DFT results

Calculations on a rhodium interstitial in silicon-I (charge 0, spin 1/2, about C2v symmetry, nucleus: Rh with 10 Si at 2.41 to 2.89 Å, part of the defect and with the most spin) with PBEsol on HSE06 geometries (remark: transition-metal guests' couplings missed their lab check; not a gapped ground state in this method; sensitive to the k-mesh; the orbital term is left out, and may be large) yield an isotropic ¹⁰³Rh hyperfine coupling a of 11.3 MHz and an axial ¹⁰³Rh hyperfine coupling b (A∥ = a + 2b) of 6.06 MHz.